Computed values

| Crystal | Symmetry | Case | Functional | Result |
|---|---|---|---|---|
| IrRuYSi2 | #119 | neutral v_Ru, calculated in a cell of 25 atoms | SG4 | density of electronic states g(E) within roughly 0.4 eV on either side of the Fermi level 0.410 states/eV per atom |
| Ni2PtFe | #139 | (100) slab, film 7.3 angstroms in thickness | DFT (r2SCAN) | density of electronic states g(E) within roughly 0.2 eV on either side of the Fermi level 0.886 states/eV per atom; degree of spin polarisation around E_F -63.41 %; highest spin moment of any atom 3.307 μB |